First-principles data

Experimentally, unstrained KNiF3 (cubic, Pm-3m) has an ordered moment of 2.2 μB (for Ni, 4.2 K). According to HSE06, cubic perovskite KNiF3 (Pm-3m) (+3% biaxial strain in the (001) plane) has a largest spin moment on one atom of 1.753 μB.